Computed values

Calculations on Ag2FBr [P4/nmm] with revPBE (remark: doubtful: it relaxed to a cell whose proportions differ from the given one's by over 8%) yield an enthalpy of formation of -0.64 eV atom⁻¹.
With SevenNet-0 (machine-learned potential), we obtain for InCuO [C2/m] a lowest ω_opt(Γ) (< 0 if imaginary) of -29.29 cm⁻¹.
Calculations on a nanosheet of ordered Bi2Te1.5Se1.5 (+2.25% biaxial strain in its plane) with HSE06@PBE yield a CBM depth below vacuum of 4.92 eV.
Calculations on MnGa4 [Im-3m] with DFT-PBE yield a volume per atom of 17.7 Å³/atom.
With DFT (LDA), we obtain for a sheet of GeBiSbS4 (+1% biaxial strain in its plane) (remark: doubtful) an IP of 5.78 eV.
Calculations on Rb3Ge3Br2ClI6 [Cm] (-1.5% biaxial strain in the (001) plane) with DFT-PBEsol yield a cell parameter a of 13.25 Å, a unit-cell parameter b of 8.131 Å, a length of lattice vector c of 10.15 Å, a mass density of 4.357 g/cc, an average nearest-neighbor distance ⟨dNN⟩ of 2.859 Å and a minimum distance from Br to its nearest neighbors of 2.540 Å.
Calculations on TaMoSe2Te2 [P-6m2] with WC (remark: doubtful: it includes the strain energy of another functional's geometry) yield an enthalpy of formation of -0.46 eV atom⁻¹.
With DFT-r2SCAN, we obtain for Na6Li2Ni5O10 [Cm] a net magnetic moment μ of 0.09 Bohr magnetons per atom.
With rev-vdW-DF2, we obtain for GeBiSb3Te7 [P3m1] (-1.5% biaxial strain in the (11-20) plane) a cell parameter a of 4.287 Å, a length of lattice vector c of 23.40 Å, a mass density of 6.788 g/cc, an average nearest-neighbor distance ⟨dNN⟩ of 3.017 Å, a minimum distance from Bi to its nearest neighbors of 3.053 Å and a longest Bi–X distance (X = first-shell neighbor) of 3.257 Å.
Calculations on Re2O4Cl5 [P1] with HSE06@PBE yield a theoretical E_gap of 2.06 eV.
With PBE0@PBE, we obtain for a nanosheet of ordered W0.5Mo0.5S2 (-1% biaxial strain in its plane) a theoretical lowest direct bandgap of 3.124 eV.
With DFT-r2SCAN, we obtain for Ba3TaTi2O9 [P4/mmm] (at 3 GPa) a volume change of -1.644 %.
Calculations on Cu6AsPO8 [P23] with SevenNet-l3i5 (machine-learned potential) yield an enthalpy of formation of -0.82 eV atom⁻¹.
Calculations on WZ InP (+1% biaxial strain in the (0001) plane) with PBE+D3(BJ) yield a strain energy of 2.185 meV/atom and a mean in-plane stress (negative in compression) of 1.311 GPa.
With PBE+D3(BJ)-ATM, we obtain for Y2InN3 [P-3m1] (at 10 GPa) a volume per atom of 13.1 Å³/atom.
With DFT-PBE, we obtain for TmTbNi14Ga3 [R3m] an enthalpy of formation of -0.36 eV atom⁻¹.